According to transition-state theory on optB88-vdW//r²SCAN+rVV10, bis(ethylcyclopentadienyl)ruthenium adsorbed on a full inhibitor layer of (dimethylamino)trimethylsilane (bound by SiMe3(NMe2) → SiC3H9* + C2H6N*; 1.2 per nm²), less one molecule per cell, on W(110), with half a layer of O in threefold hollows (2×1) (1.70 nm² cell) (remark: not checked against measurements; with estimated vibrations) has a Arrhenius activation energy of molecular desorption (250 °C) of 1.21 eV, a log10 of the rate constant of molecular desorption in s⁻¹ (150 °C) of 3.8, a log10 of the rate constant of molecular desorption in s⁻¹ (250 °C) of 6.5 and a log10 of the rate constant of molecular desorption in s⁻¹ (350 °C) of 8.4.
At the HSE06-D3(BJ)//r²SCAN+rVV10 level, MoCl5 adsorbed on a full inhibitor layer of (dimethylamino)trimethylsilane (bound by SiMe3(NMe2) + H* → SiC3H9* + C2H7N; 3.3 per nm²) on Si0.5Ge0.5(100), with OH on each dimer's Si and H on its Ge, on alternate sides of the row (1.22 nm² cell) (remark: not checked against measurements; its electronic state is in doubt; one random arrangement of the alloy) shows a molecular adsorption energy (negative if bound) of -0.69 eV.
According to ωB97M-V//r²SCAN+rVV10, the reaction Ru(dmbd)(CO)3 → Ru(dmbd)(CO)2* + CO (Ru(dmbd)(CO)3 = tricarbonyl(2,3-dimethylbutadiene)ruthenium) on Si(100)(2×1) saturated with one NH2/H pair per dimer (all NH2 on one side of the row) (slab cell with a surface area of 1.18 nm²) (remark: not checked against measurements) has a reaction energy (from the separated reactants to the adsorbed products) of 0.30 eV, a reaction energy (from the separated reactants to the separated products) of 0.43 eV and a desorption energy of the gaseous product of 0.13 eV.
According to transition-state theory on r²SCAN+rVV10, the reaction O-H* + Mo(cht)(CO)3 → O-Mo(CO)3(cht·H)* (Mo(cht)(CO)3 = tricarbonyl(cycloheptatriene)molybdenum) on TiN(111), with a full layer of O in the places of the next N, and H on one O in three (0.93 nm² cell, gas at 10 Pa) (remark: this method missed its lab check on sticking probabilities; a higher saddle may lie on the way; a lower path may exist; a structure isn't fully relaxed; crowded by its periodic images) has a log10 of the reverse rate constant in s⁻¹ (250 °C) of 4.9.
According to transition-state theory on r²SCAN+rVV10, bis(cyclopentadienyl)dimethylhafnium adsorbed on OH-covered wurtzite CoO(0001) (5.7 bridging OH/nm²) as a model for the native oxide on Co (slab cell with a surface area of 1.40 nm²) (remark: not checked against measurements) has a Arrhenius activation energy of molecular desorption (250 °C) of 0.74 eV, a log10 of the prefactor of molecular desorption in s⁻¹ (250 °C) of 17.6, a log10 of the rate constant of molecular desorption in s⁻¹ (150 °C) of 8.7, a log10 of the rate constant of molecular desorption in s⁻¹ (250 °C) of 10.4, a log10 of the rate constant of molecular desorption in s⁻¹ (350 °C) of 11.5 and a log10 of the rate constant of molecular desorption in s⁻¹ (450 °C) of 12.3.
At the transition-state theory on optB88-vdW//r²SCAN+rVV10 level, tris(tert-butoxy)(hydroxy)silane adsorbed on a full inhibitor layer of (dimethylamino)trimethylsilane (bound by SiMe3(NMe2) → SiC5H14N* + ½ H2; 1.9 per nm²), less one molecule per cell, on bare ruthenium(0001) (slab cell with a surface area of 1.57 nm²) (remark: not checked against measurements; with estimated vibrations) shows a Arrhenius activation energy of molecular desorption (250 °C) of 1.32 eV, a log10 of the rate constant of molecular desorption in s⁻¹ (150 °C) of 4.0, a log10 of the rate constant of molecular desorption in s⁻¹ (250 °C) of 7.0 and a log10 of the rate constant of molecular desorption in s⁻¹ (350 °C) of 9.0.
At the transition-state theory on optB88-vdW//r²SCAN+rVV10 level, the reaction Si(OH)(OtBu)3 → Si(OtBu)3* + OH* (Si(OH)(OtBu)3 = tris(tert-butoxy)(hydroxy)silane) at a full inhibitor layer of aniline (bound by aniline → C6H6N* + ½ H2; 2.6 per nm²), less one molecule per cell, on bare Mo(110) (1.54 nm² cell, gas at 10 Pa) (remark: not checked against measurements; from a constrained structure, not a true saddle; with estimated vibrations) shows a log10 of the rate constant of the reaction from the adsorbed state in s⁻¹ (250 °C) of -3.9.
According to transition-state theory on optB88-vdW//r²SCAN+rVV10, the reaction O-[C5H13O2Si]* + MoO2Cl2 → O-MoO2Cl* + [C5H13O2Si]Cl at a full inhibitor layer of trimethoxy(propyl)silane (bound by Si(nPr)(OMe)3 + H* → SiC5H13O2* + CH4O; 2.0 per nm²) on amorphous WO3 slab with a surface OH density of 4.1 per nm², modeling the native oxide on tungsten (1.46 nm² supercell, gas pressure 10 Pa) (remark: not checked against measurements; an unconfirmed saddle; one patch of a glass that a learned potential made; with estimated vibrations) has a log10 of the rate constant of the reaction from the adsorbed state in s⁻¹ (400 °C) of 0.0.
At the transition-state theory on HSE06-D3(BJ)//r²SCAN+rVV10 level, the reaction [C6H6N]* + GaCl3 → Cl* + [C6H6N]GaCl2 at a full inhibitor layer of aniline (bound by aniline + OH* → C6H6N* + H2O; 4.2 per nm²) on amorphous HfO2 surface with an OH density of 6.7 nm⁻² (1.19 nm² supercell, gas pressure 10 Pa) (remark: not checked against measurements; from a constrained structure, not a true saddle; in the adsorbed product the ligand only bridges to the surface; one patch of a glass that a learned potential made; the top may be a constrained point on the way into the layer; with estimated vibrations) shows a log10 of the reverse rate constant in s⁻¹ (250 °C) of 1.0.
According to transition-state theory on r²SCAN+rVV10, the reaction O-H* + CCTBA → O-Co2(CO)6(C6H10·H)* (CCTBA = dicobalt hexacarbonyl tert-butylacetylene) on model SiOCH: methylated a-SiO2, 2.8 Si-CH3 nm⁻², 1.4 OH nm⁻² (1.45 nm² supercell, gas pressure 10 Pa) (remark: this method missed its lab check on sticking probabilities; a lower path may exist; one patch of a glass that a learned potential made; the product can fall back, so it assumes a further step that takes 1 s; the slab may have a lower form; with estimated vibrations) has a log10 of the net rate per site in s⁻¹, ignoring competing reactions (150 °C) of -20.1, a log10 of the net rate per site in s⁻¹, ignoring competing reactions (250 °C) of -19.2, a log10 of the net rate per site in s⁻¹, ignoring competing reactions (350 °C) of -18.7 and a log10 of the net rate per site in s⁻¹, ignoring competing reactions (450 °C) of -18.4.
According to transition-state theory on rev-vdW-DF2//r²SCAN+rVV10, the reaction HfCl4 → HfCl3* + Cl* at a full inhibitor layer of ethanol (bound by EtOH → C2H5O* + ½ H2; 5.4 per nm²), less one molecule per cell, on bare cobalt(0001) (1.47 nm² supercell, gas pressure 10 Pa) (remark: not checked against measurements; from a constrained structure, not a true saddle; the inhibitors move aside, over an unknown barrier; the reference layer relaxed to a lower form; the top may be a constrained point on the way into the layer; with estimated vibrations) has a log10 of the net rate per site in s⁻¹, ignoring competing reactions (150 °C) of -3.4 and a log10 of the net rate per site in s⁻¹, ignoring competing reactions (250 °C) of -2.8.
According to transition-state theory on HSE06-D3(BJ)//r²SCAN+rVV10, the reaction Si-H* + MoF6 → Si-F* + MoHF5 on hydrogen-terminated 4H-SiC(0001) surface with one H bonded to each topmost Si (0.98 nm² supercell, gas pressure 10 Pa) (remark: r2SCAN+rVV10 missed its lab check on sticking probabilities; an electron probably moves on adsorption; on the hexagonally stacked one of this polytype's two terraces) has a Arrhenius activation energy of the reaction from the adsorbed state (250 °C) of 1.32 eV and a log10 of the rate constant of the reaction from the adsorbed state in s⁻¹ (250 °C) of -1.6.